Compound	Case	Theory	Remark	Orientationally averaged ε∞
tetragonal (P42/nmc) HfO2 with Sr on 6.25% of the cation sites and compensating vacancies on 3.12% of the O sites	stress-free, one quasi-random Hf30Sr2O62 cell	DFT-LDA	not checked against measurements; the tetragonal cell is distorted, and is tetragonal only on average	5.05
Ba/Mo co-doped tetragonal ZrO₂ (P42/nmc) with 6.25% Ba and 6.25% Mo on the cation sites	stress-free, one quasi-random Zr28Ba2Mo2O64 cell	hybrid DFT (HSE06)	not checked against measurements; the tetragonal cell is distorted, and is tetragonal only on average	4.71
charge-compensated La-doped tetragonal Hf₀.₅Zr₀.₅O₂ (P42/nmc) with La on 12.5% of cation sites and vacancies on 3.12% of O sites	clamped to the polar phase's (001) plane at -2% biaxial strain, in its own lowest orientation, one quasi-random Hf14Zr14La4O62 cell	DFT (PBEsol)	not checked against measurements; the tetragonal cell is distorted, and is tetragonal only on average	5.28
P42/nmc-phase ZrO₂ whose cation sites are 12.5% Al and whose anion sites are 6.25% F	stress-free, one quasi-random Zr28Al4O60F4 cell	DFT-LDA	not checked against measurements; the tetragonal cell is distorted, and is tetragonal only on average	5.15
monoclinic (P21/c) ZrO2 with Sc on 3.12% of the cation sites and Ta on 3.12% of the cation sites	stress-free, one quasi-random Zr30ScTaO64 cell	DFT-LDA	not checked against measurements	5.32
polar orthorhombic (Pca21) Hf₀.₅Zr₀.₅O₂ with Mn on 6.25% of the cation sites and compensating vacancies on 3.12% of the O sites	stress-free, one quasi-random Hf15Zr15Mn2O62 cell	r2SCAN+rVV10	not checked against measurements	4.86
Ca/Ta co-doped tetragonal ZrO₂ (P42/nmc) with 3.12% Ca and 6.25% Ta on the cation sites	stress-free, one quasi-random Zr29Ta2CaO64 cell	DFT (r2SCAN)	not checked against measurements	5.06
charge-compensated Ga-doped tetragonal ZrO₂ (P42/nmc) with Ga on 6.25% of cation sites and vacancies on 1.56% of O sites	clamped to the polar phase's (111) plane at +1% biaxial strain, in its own lowest orientation, one quasi-random Zr30Ga2O63 cell	DFT (PBEsol)	not checked against measurements	5.47
Ge-substituted ZrO₂ with the tetragonal P42/nmc structure and an Ge cation fraction of 6.25%	clamped to the polar phase's (111) plane at +1% biaxial strain, in its own lowest orientation, one quasi-random Zr30Ge2O64 cell	r2SCAN+rVV10	not checked against measurements	5.01
cation-codoped polar orthorhombic HfO₂ containing Si (6.25% of cation sites) and Ce (6.25% of cation sites)	stress-free, one quasi-random Hf28Si2Ce2O64 cell	DFT (PBEsol)	not checked against measurements	5.21
tetragonal (P42/nmc) ZrO2 with Ga on 6.25% of the cation sites and Ta on 6.25% of the cation sites	stress-free, one quasi-random Zr28Ga2Ta2O64 cell	r2SCAN+rVV10	not checked against measurements; the cell is held, and may deform if free	5.05
t-Hf₀.₅Zr₀.₅O₂ (space group P42/nmc) co-doped with 3.12% La and 3.12% Gd on cation sites plus 1.56% compensating V_O per O site	stress-free, one quasi-random Hf15Zr15LaGdO63 cell	hybrid DFT (HSE06)	not checked against measurements; the tetragonal cell is distorted, and is tetragonal only on average; the cell is held, and may deform if free	4.52
monoclinic (P21/c) Hf0.5Zr0.5O2 with Y on 9.38% of the cation sites and P on 9.38% of the cation sites	stress-free, one quasi-random Hf13Zr13Y3P3O64 cell	DFT-LDA	not checked against measurements; a more distorted form of the stress-free monoclinic phase is lower	4.92
polar orthorhombic (Pca21) Hf₀.₇₅Zr₀.₂₅O₂ with Ba on 3.12% of the cation sites and compensating vacancies on 1.56% of the O sites	stress-free, one quasi-random Hf23Zr8BaO63 cell	hybrid DFT (HSE06)	not checked against measurements	4.46
HfO₂:Gd,Nb (3.12 and 3.12 cat%, respectively) in the monoclinic P21/c phase	stress-free, one quasi-random Hf30GdNbO64 cell	DFT (r2SCAN)	not checked against measurements	4.60
tetragonal (P42/nmc) ZrO2 with Gd on 6.25% of the cation sites and compensating vacancies on 1.56% of the O sites	clamped to the polar phase's (111) plane at -1% biaxial strain, in its own lowest orientation, one quasi-random Zr30Gd2O63 cell	DFT (r2SCAN)	not checked against measurements	5.02
cation-codoped polar orthorhombic Hf₀.₅Zr₀.₅O₂ containing Lu (12.5% of cation sites) and Nb (12.5% of cation sites)	stress-free, one quasi-random Hf12Zr12Lu4Nb4O64 cell	DFT (PBEsol)	not checked against measurements	5.48
P42/nmc-phase Hf₀.₅Zr₀.₅O₂ whose cation sites are 6.25% V and whose anion sites are 3.12% N	stress-free, one quasi-random Hf15Zr15V2O62N2 cell	DFT (r2SCAN)	not checked against measurements; the tetragonal cell is distorted, and is tetragonal only on average; the cell is held, and may deform if free; the atoms moved further after the cell was relaxed, which leaves some stress	5.08
charge-compensated In-doped tetragonal ZrO₂ (P42/nmc) with In on 6.25% of cation sites and vacancies on 1.56% of O sites	clamped to the polar phase's (111) plane at 0% biaxial strain, in its own lowest orientation, one quasi-random Zr30In2O63 cell	DFT (r2SCAN)	not checked against measurements	5.02
monoclinic (P21/c) HfO2 with Si on 18.8% of the cation sites	stress-free, one quasi-random Hf26Si6O64 cell	DFT (PBEsol)	not checked against measurements	4.75
polar orthorhombic (Pca21) HfO₂ with Cr on 18.8% of the cation sites and compensating vacancies on 4.69% of the O sites	stress-free, one quasi-random Hf26Cr6O61 cell	DFT-LDA	not checked against measurements	5.60
Gd–Ga co-doped polar o-phase ZrO₂ (Pca2_1) with Gd on 3.12% and Ga on 3.12% of cation sites, compensated by vacancies on 1.56% of O sites	stress-free, one quasi-random Zr30GdGaO63 cell	hybrid DFT (HSE06)	not checked against measurements	4.62
charge-compensated Sr-doped tetragonal Hf₀.₅Zr₀.₅O₂ (P42/nmc) with Sr on 6.25% of cation sites and vacancies on 3.12% of O sites	clamped to the polar phase's (111) plane at +2% biaxial strain, in its own lowest orientation, one quasi-random Hf15Zr15Sr2O62 cell	DFT (r2SCAN)	not checked against measurements; the tetragonal cell is distorted, and is tetragonal only on average	4.77
tetragonal (P42/nmc) ZrO2 with Ti on 6.25% of the cation sites	clamped to the polar phase's (001) plane at 0% biaxial strain, in its own lowest orientation, one quasi-random Zr30Ti2O64 cell	DFT (r2SCAN)	not checked against measurements	5.10